First-principles data

CsLi2ScI6 (R-3) was studied in r²SCAN+rVV10 shifted to the HSE06 gap, where its onset of direct absorption at 1 per μm equals 3.58 eV, its calculated onset above band gap equals 0.08 eV, its onset of direct absorption at 10 per μm equals 3.70 eV, its direct absorption at 589 nm equals 0.00 per μm and its efficiency of an ideal solar cell 0.5 μm thick by direct absorption equals 0.9 %. Within r²SCAN+rVV10 shifted to the HSE06 gap, H₂SO₄ (C2/c, No. 15) is found to have an onset of direct absorption at 1 per μm of 9.43 eV, a calculated onset above band gap of 1.06 eV, an onset of direct absorption at 10 per μm of 10.16 eV, a direct absorption at 589 nm of 0.00 per μm and an efficiency of an ideal solar cell 0.5 μm thick by direct absorption of 0.0 %. BeCdS₂ (Pmc2₁, No. 26) was studied in r²SCAN shifted to the HSE06 gap, where its onset of direct absorption at 1 per μm equals 3.41 eV, its calculated onset above band gap equals 0.16 eV, its onset of direct absorption at 10 per μm equals 4.36 eV, its direct absorption at 589 nm equals 0.00 per μm and its efficiency of an ideal solar cell 0.5 μm thick by direct absorption equals 1.7 %. Rb₃CsI₄ (Cmmm, No. 65) was studied in r²SCAN+rVV10 shifted to the HSE06 gap, where its onset of direct absorption at 1 per μm equals 4.93 eV, its calculated onset above band gap equals 0.02 eV, its onset of direct absorption at 10 per μm equals 5.65 eV, its direct absorption at 589 nm equals 0.00 per μm and its efficiency of an ideal solar cell 0.5 μm thick by direct absorption equals 0.0 %. Al₂LiSbO₆ (R3, No. 146) was studied in r²SCAN shifted to the HSE06 gap, where its onset of direct absorption at 1 per μm equals 5.26 eV, its calculated onset above band gap equals 0.14 eV, its onset of direct absorption at 10 per μm equals 5.93 eV, its direct absorption at 589 nm equals 0.00 per μm and its efficiency of an ideal solar cell 0.5 μm thick by direct absorption equals 0.0 %. C₈H₈O₃ (P-1, No. 2) was studied in r²SCAN+rVV10 shifted to the HSE06 gap, where its onset of direct absorption at 1 per μm equals 3.71 eV, its calculated onset above band gap equals 0.09 eV, its onset of direct absorption at 10 per μm equals 3.92 eV, its direct absorption at 589 nm equals 0.00 per μm and its efficiency of an ideal solar cell 0.5 μm thick by direct absorption equals 0.5 %. Within r²SCAN+rVV10 shifted to the HSE06 gap, LiCdPSe4 (I-4) is found to have an onset of direct absorption at 1 per μm of 3.19 eV, a calculated onset above band gap of 0.43 eV, an onset of direct absorption at 10 per μm of 3.67 eV, a direct absorption at 589 nm of 0.00 per μm and an efficiency of an ideal solar cell 0.5 μm thick by direct absorption of 2.5 %. Within r²SCAN shifted to the HSE06 gap, Rb6Zn2O5 (C2/m) is found to have an onset of direct absorption at 1 per μm of 2.93 eV, a calculated onset above band gap of 0.14 eV, an onset of direct absorption at 10 per μm of 4.10 eV, a direct absorption at 589 nm of 0.00 per μm and an efficiency of an ideal solar cell 0.5 μm thick by direct absorption of 5.1 %. MnPd3O8 (R-3m) was studied in r²SCAN shifted to the HSE06 gap, where its onset of direct absorption at 1 per μm equals 3.17 eV, its calculated onset above band gap equals 0.06 eV, its onset of direct absorption at 10 per μm equals 3.31 eV, its direct absorption at 589 nm equals 0.00 per μm and its efficiency of an ideal solar cell 0.5 μm thick by direct absorption equals 3.0 %. Within r²SCAN+U+rVV10 shifted to the HSE06 gap, Cr₂O₅ (Cmcm, No. 63) is found to have an onset of direct absorption at 1 per μm of 3.18 eV, a calculated onset above band gap of 0.13 eV, an onset of direct absorption at 10 per μm of 3.22 eV, a direct absorption at 589 nm of 0.00 per μm and an efficiency of an ideal solar cell 0.5 μm thick by direct absorption of 2.8 %. ScAgS₂ (P3m1, No. 156) was studied in r²SCAN shifted to the HSE06 gap, where its onset of direct absorption at 1 per μm equals 3.15 eV, its calculated onset above band gap equals 0.58 eV, its onset of direct absorption at 10 per μm equals 3.22 eV, its direct absorption at 589 nm equals 0.00 per μm and its efficiency of an ideal solar cell 0.5 μm thick by direct absorption equals 2.5 %. HfAg₂K₂S₄ (C222, No. 21) was studied in r²SCAN+rVV10 shifted to the HSE06 gap, where its onset of direct absorption at 1 per μm equals 3.34 eV, its calculated onset above band gap equals 0.52 eV, its onset of direct absorption at 10 per μm equals 3.99 eV, its direct absorption at 589 nm equals 0.00 per μm and its efficiency of an ideal solar cell 0.5 μm thick by direct absorption equals 1.6 %. KBiBeF6 (P21/m) was studied in r²SCAN shifted to the HSE06 gap + SOC, where its onset of direct absorption at 1 per μm equals 5.91 eV, its calculated onset above band gap equals 0.05 eV, its onset of direct absorption at 10 per μm equals 6.01 eV, its direct absorption at 589 nm equals 0.00 per μm and its efficiency of an ideal solar cell 0.5 μm thick by direct absorption equals 0.0 %. ZnMgGeO₄ (Imma, No. 74) was studied in r²SCAN shifted to the HSE06 gap, where its onset of direct absorption at 1 per μm equals 4.83 eV, its calculated onset above band gap equals 0.80 eV, its onset of direct absorption at 10 per μm equals 5.35 eV, its direct absorption at 589 nm equals 0.00 per μm and its efficiency of an ideal solar cell 0.5 μm thick by direct absorption equals 0.0 %. β1-ThK₂F₆ was studied in r²SCAN shifted to the HSE06 gap, where its onset of direct absorption at 1 per μm equals 8.99 eV, its calculated onset above band gap equals 0.07 eV, its onset of direct absorption at 10 per μm equals 9.11 eV, its direct absorption at 589 nm equals 0.00 per μm and its efficiency of an ideal solar cell 0.5 μm thick by direct absorption equals 0.0 %. Within r²SCAN shifted to the HSE06 gap, GeNb(PO4)3 (R3c) is found to have an onset of direct absorption at 1 per μm of 4.90 eV, a calculated onset above band gap of 0.14 eV, an onset of direct absorption at 10 per μm of 5.18 eV, a direct absorption at 589 nm of 0.00 per μm and an efficiency of an ideal solar cell 0.5 μm thick by direct absorption of 0.0 %. Within r²SCAN shifted to the HSE06 gap, Mg₂KCs₂F₇ (I4/mmm, No. 139) is found to have an onset of direct absorption at 1 per μm of 8.98 eV, a calculated onset above band gap of 0.35 eV, an onset of direct absorption at 10 per μm of 9.32 eV, a direct absorption at 589 nm of 0.00 per μm and an efficiency of an ideal solar cell 0.5 μm thick by direct absorption of 0.0 %. Within r²SCAN shifted to the HSE06 gap, ScAsO₃ (C2/c, No. 15) is found to have an onset of direct absorption at 1 per μm of 5.08 eV, a calculated onset above band gap of 0.04 eV, an onset of direct absorption at 10 per μm of 5.26 eV, a direct absorption at 589 nm of 0.00 per μm and an efficiency of an ideal solar cell 0.5 μm thick by direct absorption of 0.0 %. Within r²SCAN+U+rVV10 shifted to the HSE06 gap, MgMnO₂H₂Cl₂ (P3m1, No. 156) is found to have an onset of direct absorption at 1 per μm of 5.62 eV, a calculated onset above band gap of 0.83 eV, an onset of direct absorption at 10 per μm of 6.93 eV, a direct absorption at 589 nm of 0.00 per μm and an efficiency of an ideal solar cell 0.5 μm thick by direct absorption of 0.0 %. SrTcTeO6 (P312) was studied in r²SCAN shifted to the HSE06 gap, where its onset of direct absorption at 1 per μm equals 3.10 eV, its calculated onset above band gap equals 0.15 eV, its onset of direct absorption at 10 per μm equals 3.65 eV, its direct absorption at 589 nm equals 0.00 per μm and its efficiency of an ideal solar cell 0.5 μm thick by direct absorption equals 3.1 %. Within r²SCAN shifted to the HSE06 gap, KNpO₁₁N₃ (C2/c, No. 15) is found to have an onset of direct absorption at 1 per μm of 4.81 eV, a calculated onset above band gap of 1.20 eV, an onset of direct absorption at 10 per μm of 5.20 eV, a direct absorption at 589 nm of 0.00 per μm and an efficiency of an ideal solar cell 0.5 μm thick by direct absorption of 0.0 %. RbKAgH3 (P21/m) was studied in r²SCAN shifted to the HSE06 gap, where its onset of direct absorption at 1 per μm equals 3.34 eV, its calculated onset above band gap equals 0.12 eV, its onset of direct absorption at 10 per μm equals 3.69 eV, its direct absorption at 589 nm equals 0.00 per μm and its efficiency of an ideal solar cell 0.5 μm thick by direct absorption equals 1.9 %. ZrNpPbO₆ (P-31c, No. 163) was studied in r²SCAN shifted to the HSE06 gap, where its onset of direct absorption at 1 per μm equals 3.02 eV, its calculated onset above band gap equals 0.06 eV, its onset of direct absorption at 10 per μm equals 3.65 eV, its direct absorption at 589 nm equals 0.00 per μm and its efficiency of an ideal solar cell 0.5 μm thick by direct absorption equals 3.8 %. LaCs₃Br₆ (C2/c, No. 15) was studied in r²SCAN+rVV10 shifted to the HSE06 gap, where its onset of direct absorption at 1 per μm equals 5.51 eV, its calculated onset above band gap equals 0.15 eV, its onset of direct absorption at 10 per μm equals 5.75 eV, its direct absorption at 589 nm equals 0.00 per μm and its efficiency of an ideal solar cell 0.5 μm thick by direct absorption equals 0.0 %. NaMnI3 (P21/m) was studied in r²SCAN+U+rVV10 shifted to the HSE06 gap, where its onset of direct absorption at 1 per μm equals 4.06 eV, its calculated onset above band gap equals 0.41 eV, its onset of direct absorption at 10 per μm equals 4.43 eV, its direct absorption at 589 nm equals 0.00 per μm and its efficiency of an ideal solar cell 0.5 μm thick by direct absorption equals 0.1 %. Re₂TlRbO₈ (P-3m1, No. 164) was studied in r²SCAN+rVV10 shifted to the HSE06 gap, where its onset of direct absorption at 1 per μm equals 4.85 eV, its calculated onset above band gap equals 0.09 eV, its onset of direct absorption at 10 per μm equals 4.86 eV, its direct absorption at 589 nm equals 0.00 per μm and its efficiency of an ideal solar cell 0.5 μm thick by direct absorption equals 0.0 %. PuBe₂KCl₈ (R-3, No. 148) was studied in r²SCAN+rVV10 shifted to the HSE06 gap, where its onset of direct absorption at 1 per μm equals 4.87 eV, its calculated onset above band gap equals 1.26 eV, its onset of direct absorption at 10 per μm equals 6.14 eV, its direct absorption at 589 nm equals 0.00 per μm and its efficiency of an ideal solar cell 0.5 μm thick by direct absorption equals 0.2 %. Within r²SCAN+rVV10 shifted to the HSE06 gap, C₉H₁₄F₆N₃P (P-1, No. 2) is found to have an onset of direct absorption at 1 per μm of 5.78 eV, a calculated onset above band gap of 0.02 eV, an onset of direct absorption at 10 per μm of 6.01 eV, a direct absorption at 589 nm of 0.00 per μm and an efficiency of an ideal solar cell 0.5 μm thick by direct absorption of 0.0 %. Lu₂BaO₄ (Cmcm, No. 63) was studied in r²SCAN shifted to the HSE06 gap, where its onset of direct absorption at 1 per μm equals 5.08 eV, its calculated onset above band gap equals 0.71 eV, its onset of direct absorption at 10 per μm equals 6.03 eV, its direct absorption at 589 nm equals 0.00 per μm and its efficiency of an ideal solar cell 0.5 μm thick by direct absorption equals 0.0 %. Ba4Ga2Te2S5 (P4/mbm) was studied in r²SCAN+rVV10 shifted to the HSE06 gap, where its onset of direct absorption at 1 per μm equals 3.40 eV, its calculated onset above band gap equals 0.48 eV, its onset of direct absorption at 10 per μm equals 3.69 eV, its direct absorption at 589 nm equals 0.00 per μm and its efficiency of an ideal solar cell 0.5 μm thick by direct absorption equals 1.8 %. Within r²SCAN+rVV10 shifted to the HSE06 gap, In₂Mg₃F₈ (C2/m, No. 12) is found to have an onset of direct absorption at 1 per μm of 4.13 eV, a calculated onset above band gap of 0.72 eV, an onset of direct absorption at 10 per μm of 4.15 eV, a direct absorption at 589 nm of 0.00 per μm and an efficiency of an ideal solar cell 0.5 μm thick by direct absorption of 0.0 %. Cs3RbTe2O8 (P-3m1) was studied in r²SCAN shifted to the HSE06 gap, where its onset of direct absorption at 1 per μm equals 5.30 eV, its calculated onset above band gap equals 0.36 eV, its onset of direct absorption at 10 per μm equals 5.63 eV, its direct absorption at 589 nm equals 0.00 per μm and its efficiency of an ideal solar cell 0.5 μm thick by direct absorption equals 0.0 %.